DFT results

Compound & Space group & Method & Remark & Energy per atom referenced to the R3m structure [meV per atom] \\
\hline
SrBi2S4 & Cmcm & DFT-LDA & doubtful: it includes the strain energy of another functional's geometry & -186.3 \\